Simulation summary

polar orthorhombic HfO₂ (space group 29) with cation-site Pr at 18.8% and compensating O vacancies on 4.69% of the O sublattice, σ = 0, Hf₂₆Pr₆O₆₁ SQS (one configuration), monodomain, direction 1 = longest axis, direction 3 = +P defined from the fluorite structure
functional: GGA-PBEsol
remark: not checked against measurements; the polar phase is strongly distorted
piezoelectric constant d33: -1.6 pm/V
piezoelectric constant d31: -2.0 pm/V
piezoelectric constant d32: -0.3 pm/V
piezoelectric constant d15: 1.5 pm/V
piezoelectric constant d24: 5.7 pm/V
piezoelectric constant d33,f of a clamped film (along c): -2.35 pm/V

wurtzite Zn0.67Mg0.33O with Si on 2.08% of the cation sites and compensating vacancies on 2.08% of the cation sites, stress-free, one quasi-random Zn30Mg16SiO48 cell, single domain
functional: r2SCAN+rVV10
remark: this method missed its lab check
piezoelectric constant d33: 16.8 pm/V
piezoelectric constant d31: -7.8 pm/V
piezoelectric constant d15: -11.7 pm/V
piezoelectric constant d33,f of a clamped film (along c): 8.18 pm/V